first transition state in the aqueous cleavage of the Si-O bond of Si(OSiH3)2(OH)-OH (a cluster model of SiO2) by HF with HCl, 3 further explicit waters, etchant at 1 mol/L, its parts already together, associative path; at this point: Si-F forms and 3 H transfers by ωB97M-V/SMD//B3LYP-D4 → WBI of the Si–O bond to the leaving group 0.50, charge of the central Si in Knizia's intrinsic atomic orbital scheme 1.93 e, IAO-derived partial atomic charge on the O being displaced -0.72 e, forming-bond Si–F Wiberg index 0.17
second intermediate in the aqueous cleavage of the Si-O bond of SiF2-O in the ring SiF2O(SiH2O)3 (a cluster model of SiO2) by H3PO4, 3 further explicit waters, etchant at 1 mol/L, associative path; at this point: adduct by ωB97M-V/SMD//B3LYP-D4 → WBI of the Si–O bond to the leaving group 0.40, charge of the central Si in Knizia's intrinsic atomic orbital scheme 1.99 e, IAO-derived partial atomic charge on the O being displaced -0.85 e
the third transition state in the aqueous cleavage of the Si-O bond of Si(C6H5)(OH)2-OSiH3 (a cluster model of a low-k film or a silane's monolayer) by water (helped by H3PO4), 3 further explicit waters, etchant at 1 mol/L, associative path; at this point: Si-O breaks and H transfer by ωB97M-V/SMD//B3LYP-D4 → WBI of the Si–O bond to the leaving group 0.38, charge of the central Si in Knizia's intrinsic atomic orbital scheme 1.76 e, IAO-derived partial atomic charge on the O being displaced -0.92 e
first transition state in the aqueous cleavage of the Si-O bond of Si(CH2CH2CF3)(OH)2-OSiH3 (a cluster model of a low-k film or a silane's monolayer) by HF with H3O⁺, 3 further explicit waters, etchant at 1 mol/L, its parts already together, associative path; at this point: Si-F forms and 3 H transfers by ωB97M-V/SMD//B3LYP-D4 → WBI of the Si–O bond to the leaving group 0.74, charge of the central Si in Knizia's intrinsic atomic orbital scheme 1.81 e, IAO-derived partial atomic charge on the O being displaced -1.00 e, forming-bond Si–F Wiberg index 0.21
second intermediate in the aqueous cleavage of the Si-O bond of Si(NH2)3-OSiH3 (a cluster model of silicon oxynitride) by HO2⁻ (keeping its O-O bond), 3 further explicit waters, etchant at 1 mol/L, associative path; at this point: adduct by ωB97M-V/SMD//B3LYP-D4 → WBI of the Si–O bond to the leaving group 0.55, charge of the central Si in Knizia's intrinsic atomic orbital scheme 1.75 e, IAO-derived partial atomic charge on the O being displaced -1.04 e
first transition state in the aqueous cleavage of the Si-O bond of Si(NH2)(OH)2-OSiH3 (a cluster model of silicon oxynitride) by HF2⁻ with NH4⁺, 3 further explicit waters, etchant at 1 mol/L, its parts already together, associative path; at this point: Si-F forms by ωB97M-V/SMD//B3LYP-D4 → WBI of the Si–O bond to the leaving group 0.74, charge of the central Si in Knizia's intrinsic atomic orbital scheme 1.91 e, IAO-derived partial atomic charge on the O being displaced -1.01 e, forming-bond Si–F Wiberg index 0.13
transition state 3 in the aqueous-phase Si–O scission of the SiO$_2$ model cluster SiF$_3$-OSi(OH)$_3$ by H$_3$PO$_4$, 4 further explicit waters, etchant at 1 mol/L, associative path; at this point: H transfer by ωB97M-V/SMD//B3LYP-D4 → WBI of the Si–O bond to the leaving group 0.45, charge of the central Si in Knizia's intrinsic atomic orbital scheme 1.95 e, IAO-derived partial atomic charge on the O being displaced -0.92 e
third transition state in the aqueous cleavage of the Si-O bond of SiF3-OAl(OH)2(H2O) (a cluster model of a silicate of Al) by HF2⁻, 3 further explicit waters, etchant at 1 mol/L, associative path; at this point: Si-F forms and 2 H transfers by ωB97M-V/SMD//B3LYP-D4 → WBI of the Si–O bond to the leaving group 0.56, charge of the central Si in Knizia's intrinsic atomic orbital scheme 2.06 e, IAO-derived partial atomic charge on the O being displaced -0.87 e, forming-bond Si–F Wiberg index 0.07